Calculated properties

We ran DFT-r2SCAN on Na2SiO3 in Cmc21 and found that its static dielectric constant is 5.2.
When hole transport in SrAg2O2 in #141 is calculated with HSE06 with spin–orbit coupling, the highest power factor over relaxation time (300 K) is 9.3 ×10¹⁰ W/(m K² s), the highest power factor over relaxation time (600 K) is 18 ×10¹⁰ W/(m K² s) and the highest power factor over relaxation time (900 K) is 21 ×10¹⁰ W/(m K² s).
When AgAlGeS4 in #82 (at 600 K) is calculated with DFT-r2SCAN, the frequency below which heat is carried in 100 nm grains (50%) is 38 cm-1 and the frequency below which heat is carried in 100 nm grains (90%) is 117 cm-1.
When C15 LuRh2 is calculated with DFT-r2SCAN, the plasma energy is 3.9 eV, the root mean square Fermi speed is 0.44 ×10⁶ m/s, the states of both spins at Fermi level is 0.49 per eV per atom, the electron phonon coupling lambda is 0.33, the transport electron phonon coupling is 0.34 and the phonon energy below which half of the transport coupling lies is 14 meV.
When electrons as charge carriers in NaGe3P3 in #26 is calculated with r2SCAN with spin–orbit coupling, the Seebeck coefficient at 600 K (doping 1e+18 per cm³) is -477 μV/K, the Seebeck coefficient at 600 K (doping 1e+19 per cm³) is -284 μV/K, the Seebeck coefficient at 600 K (doping 1e+20 per cm³) is -136 μV/K and the Seebeck coefficient at 600 K (doping 1e+21 per cm³) is -111 μV/K.
We ran DFT-r2SCAN on hexagonal Pd2Ge in P-62m and found that its highest phonon frequency is 267 cm-1, its mean phonon frequency is 139 cm-1, its Debye temperature of the mean phonon frequency is 267 K, its widest phonon gap is 18 cm-1, its zero point energy is 25.9 meV/atom and its isochoric specific heat at 298 K is 0.251 J/(g K).
When electrons in Na2Te2O7 in Imma is calculated with HSE06 with spin–orbit coupling, the Seebeck coefficient at 600 K (doping 1e+18 per cm³) is -480 μV/K, the Seebeck coefficient at 600 K (doping 1e+19 per cm³) is -285 μV/K and the Seebeck coefficient at 600 K (doping 1e+20 per cm³) is -115 μV/K.
When Cs2SiSe4 in C2/m is calculated with r2SCAN+rVV10, the rms displacement at 298 K (Cs, a) is 0.162 Å, the rms displacement at 298 K (Cs, b) is 0.175 Å, the rms displacement at 298 K (Cs, c) is 0.154 Å, the rms displacement at 298 K (Si, a) is 0.128 Å, the rms displacement at 298 K (Si, b) is 0.145 Å and the rms displacement at 298 K (Si, c) is 0.130 Å.
When Cu2MgSiSe2S2 in C2 is calculated with DFT-r2SCAN, the static dielectric constant is 8.8.
When CoB2O4 in C2/c is calculated with r2SCAN+U and HSE06, the strongest infrared line is 1011 cm-1, the strongest infrared line's intensity is 1815 km/mol, the total infrared intensity is 6344 km/mol and the highest polar longitudinal frequency is 1255 cm-1.
We ran DFT-r2SCAN on PbSbO2I in #63 and found that its mean electronic permittivity is 6.20, its mean static permittivity is 27.7, its mean polar phonon is 30 meV and its mean phonon is 25 meV.
When EuCdB5O10 in #14 (at 600 K) is calculated with DFT-r2SCAN, the frequency below which heat is carried in 100 nm grains (50%) is 60 cm-1 and the frequency below which heat is carried in 100 nm grains (90%) is 608 cm-1.